1. Ce3Sn (space group Pm-3m, #221): r²SCAN fractional change in magnetic moment per fractional change in volume 1.81, bulk modulus of elasticity 38.3 GPa
2. Ti2CrPt (space group P4/mmm, #123): r²SCAN fractional change in magnetic moment per fractional change in volume 5.38, bulk modulus of elasticity 170 GPa
3. Ca5Ir3O12 (space group P-62m, #189): r²SCAN fractional change in magnetic moment per fractional change in volume 0.09, bulk modulus of elasticity 133 GPa
4. Mn2Zn6Ga (space group Fmmm, #69): r²SCAN fractional change in magnetic moment per fractional change in volume 0.79, bulk modulus of elasticity 89.8 GPa